First-principles data

GeSi3C3Sn [P1], As substituting for C (site 6 of 6), 1 in 12 by r2SCAN+SOC -> average DOS within approximately ±0.4 eV of the Fermi level 0.132 states/eV per atom
Si2GeSn(100) surface [Ama2], 8.0 Å film, hydrogen-capped by HLE17 -> CBM depth below vacuum 4.48 eV
LaCu4In [Cmmm] by BEEF-vdW -> average DOS within approximately ±0.4 eV of the Fermi level 0.541 states/eV per atom
Pb8S4Se3Te [P-1] by HISS+SOC -> calculated largest gap near E_F 0.415 eV, calculated highest occupied to lowest unoccupied eigenvalue gap 0.415 eV